First-principles data

PBEsol gives LaCo in P63/mmc (+1% biaxial strain in the (0001) plane) a mean atomic volume of 22 Å^3/atom.
r2SCAN gives Ca₆Zn₂N in Fm3̄m, #225 a formation enthalpy of -0.4 eV/atom.
PBEsol predicts that CrFe₂AuN in P4/mmm, #123 has a transverse sound velocity vt of the polycrystalline aggregate of 3.042 km/s and a Debye characteristic temperature from elastic data of 450.9 K.
HSE06 gives Y₃Ta₂N₅O₂ in I4/mmm, #139 a calculated minimum direct energy gap of 1.396 eV.